First-principles data

PET-MAD-S 1.6+D3(BJ) (machine-learned potential) gives Cs1 Hg1 Sb1 (#194) a wavenumber of the lowest-lying optical phonon at the Brillouin zone centre (negative if imaginary) of 28.11 cm-1.
PET-OMat-S (machine-learned potential) gives Ga2 La1 (#191) (-0.75% isotropic strain within the (0001) plane) a wavenumber of the lowest-lying optical phonon at the Brillouin zone centre (negative if imaginary) of 52.82 cm-1.
DFT-PBEsol predicts that delta′-niobium nitride (under uniaxial strain of +1% in the [0001] direction) has a wavenumber of the lowest-lying optical phonon at the Brillouin zone centre (negative if imaginary) of 178.8 cm-1.
SevenNet-l3i5 (machine-learned potential) predicts that ZrNbO4 (P21/m) has a wavenumber of the lowest-lying optical phonon at the Brillouin zone centre (negative if imaginary) of 84.91 cm-1.
revPBE predicts that wurtzite indium antimonide (under uniaxial strain of +3.6% in the [11-20] direction) has a wavenumber of the lowest-lying optical phonon at the Brillouin zone centre (negative if imaginary) of 29.51 cm-1.
MACE-MPA-0 (machine-learned potential) gives Mg1 O4 Zn3 (#156) a wavenumber of the lowest-lying optical phonon at the Brillouin zone centre (negative if imaginary) of 73.13 cm-1.
PW91 gives hexagonal diamond silicon (#194) a wavenumber of the lowest-lying optical phonon at the Brillouin zone centre (negative if imaginary) of 103.9 cm-1.
SevenNet-0 (machine-learned potential) predicts that Ga4 Ni3 Pt1 (#65) (remark: doubtful: it relaxed to a cell whose proportions differ from the given one's by over 8%) has a wavenumber of the lowest-lying optical phonon at the Brillouin zone centre (negative if imaginary) of 41.38 cm-1.
MACE-MPA-0+D3(BJ) (machine-learned potential) predicts that anatase hafnium oxide (+0.5% isotropic strain within the (001) plane) has a wavenumber of the lowest-lying optical phonon at the Brillouin zone centre (negative if imaginary) of 98.99 cm-1.
PET-OMat-S (machine-learned potential) predicts that C2 Nb1 Si1 (#156) has a wavenumber of the lowest-lying optical phonon at the Brillouin zone centre (negative if imaginary) of 65.34 cm-1.
DFT (LDA) gives hcp yttrium a wavenumber of the lowest-lying optical phonon at the Brillouin zone centre (negative if imaginary) of 85.17 cm-1.
As measured, unstrained HfS2 (CdI2 type, P-3m1) has an electronic permittivity of 6.2 (in the basal plane, 298 K, infrared reflectance). As measured, unstrained HfS2 (P-3m1) has a refractive index of 2.49. PBE+D3(BJ) gives 1T-hafnium disulfide (-2% isotropic strain within the (0001) plane) a wavenumber of the lowest-lying optical phonon at the Brillouin zone centre (negative if imaginary) of 154.3 cm-1, a mean clamped-ion dielectric constant of 9.803 and a static refractive index n(0) averaged over directions of 3.131.
DFT-PBE predicts that fcc lanthanum trihydride (remark: doubtful) has a wavenumber of the lowest-lying optical phonon at the Brillouin zone centre (negative if imaginary) of 268.4 cm-1.
DFT-PBEsol gives Mg3 O5 Zn2 (#166) a wavenumber of the lowest-lying optical phonon at the Brillouin zone centre (negative if imaginary) of 91.89 cm-1.
GFN1-xTB (tight binding) predicts that Si5 Sn3 (#156) has a wavenumber of the lowest-lying optical phonon at the Brillouin zone centre (negative if imaginary) of 22.49 cm-1.
DFT (LDA) predicts that Hf1 O4 Sn1 (#65) has a wavenumber of the lowest-lying optical phonon at the Brillouin zone centre (negative if imaginary) of 101.2 cm-1.